revTPSS gives AlB2N2P in Imm2 a DOS near EF (about ±0.4 eV) of 0.176 states/eV per atom.

PBE+D3(BJ) gives a sheet of InS in P63/mmc (3 layers) a ⟨dNN⟩ of 2.529 Å, a thickness t measured between outermost atomic centres of 21.35 Å and an average layer spacing d_avg of 8.085 Å.

MS2 gives Pb substituting for Zr (next to 2 C and 4 N) in Zr4CN3 in Pm-3m (25% Pb) a DOS near EF (about ±0.4 eV) of 0.305 states/eV per atom.

PBE gives In on the Sn site (InSn) (site 2 of 2) in orthorhombic Ge1 O8 Si1 Sn2 in Pmmm (1 out of 8) (remark: doubtful) a substitution energy E_sub of 1.7 eV.

r2SCAN gives the (010) surface of NbVO5 in Cm (7.4 Å film) a γ_surf of 0.5 J/m².

PBE predicts that orthorhombic Ge1 Pt2 Si1 in Pmn2₁ has an enthalpy of formation of -0.6 eV per atom.

PBE predicts that nickeline (NiAs) in P6₃/mmc has an enthalpy of formation of -0.3 eV per atom. When it is measured, the formation enthalpy is -73.291 kJ/mol, or -0.37981 eV/atom (single crystal, 298.15 K).

PBEsol predicts that monoclinic Ge6 V1 W2 in C2/m has a mass per unit volume of 10.73 g/cm3, a ⟨dNN⟩ of 2.643 Å, a lattice parameter along the a axis of 12.37 Å, a lattice parameter b of 4.646 Å, a c of 4.700 Å and an interaxial angle β in the conventional cell of 101.7 °.

PBE+D3(BJ) predicts that a free-standing 2D crystal of monoclinic Bi1 In1 Te3 in C2/m (2L) (remark: doubtful: the gap is so narrow that the bands may be crossed or inverted) has a calculated minimum direct band gap of 0.420 eV.

r²SCAN+D3(BJ) gives the (11-20) surface of ScY2AlO6 in P-6m2 (7.1 Å film) a γ_surf of 1.4 J/m².

PBE gives the (101̄0) surface plane of hexagonal N1 Zr1 in P6₃/mmc (5.5 Å thick film) a ⟨dNN⟩ of 2.207 Å, a distance between the top and bottom atomic planes of the slab of 4.069 Å and a shortest interatomic distance of 2.186 Å.

PBEsol+D3(BJ) predicts that Lu on the Ba site (LuBa) in rhombohedral Ba1 Ca1 F4 in R3̄m (1 out of 4) (remark: doubtful) has a total magnetic moment per cell of 0.112 μ_B and a largest single-site spin moment (m_max) of 0.025 μ_B.

PBE0@PBE predicts that the (112̄0) surface plane of bromellite (BeO) (10.8 Å thick film) has a calculated energy gap of 8.4 eV. Experimentally, bulk BeO (P63mc) has a band gap of 10.6 eV.

SCAN gives monoclinic Al1 B1 Ga1 In1 P4 in Pm a harmonic mean of the directional hole effective masses of 0.275 m₀.

PBE gives the (112̄0) surface plane of trigonal N2 Nb1 Ti1 in P3m1 (9.6 Å thick film) a ⟨dNN⟩ of 1.956 Å, a distance between the top and bottom atomic planes of the slab of 8.164 Å and a shortest interatomic distance of 1.899 Å.

PBEsol gives As on the Se site (AsSe) in rhombohedral C1 Cu1 N1 Se1 in R3m (1 out of 8) a lattice parameter along the a axis of 3.974 Å, a c of 16.75 Å, a mean nearest-neighbor distance dNN of the dopant site of 1.878 Å and an atomic volume change ΔΩ/Ω0 of -0.661 %.

PBEsol gives the (100) surface of Ni3AuIn2 in I4mm (7.8 Å film) a WF of 4.5 eV.

HSE06@PBE gives the (112̄0) surface plane of CuPt-ordered GaAlAs₂ in R3m (4.1 Å thick film) a calculated energy gap of 2.4 eV.

SCAN gives B on the Si site (BSi) (site 3 of 4) in monoclinic C5 Ge1 Si4 Sn2 in Cm (12.5% B doping) a DOS near EF (about ±0.4 eV) of 0.055 states/eV per atom.

MACE-MPA-0 (machine-learned potential) gives Al on the Si site (AlSi) (site 1 of 3) in monoclinic Ge2 Si1 Sn1 in Pm (1 out of 6) a substitution energy E_sub of 0.0 eV.

rVV10 predicts that monoclinic As1 Ga2 I1 in Cm has a lattice parameter along the a axis of 16.38 Å, a lattice parameter b of 4.074 Å, a c of 11.28 Å, a mass per unit volume of 4.771 g/cm3, a ⟨dNN⟩ of 2.606 Å and an interaxial angle β in the conventional cell of 108.8 °.

MACE-MPA-0 (machine-learned potential) gives Be on the Ga site (BeGa) (next to 3 As and 1 P) in tetragonal As4 Ga5 P1 in I4̄ (1 out of 15) a substitution energy E_sub of 0.3 eV.

PBEsol predicts that B1 CdO has a lattice parameter along the a axis of 4.703 Å, a mass per unit volume of 8.200 g/cm3, a ⟨dNN⟩ of 2.351 Å and a shortest interatomic distance of 2.351 Å. Measurements on it find a = 4.7 Å and a density of 8.15 g/cm³ (rock-salt).

r2SCAN predicts that the (0 1 0) surface plane of monoclinic N4 Si2 Sn1 in P2₁/m (4.6 Å thick film) has a γ_surf of 2.4 J/m².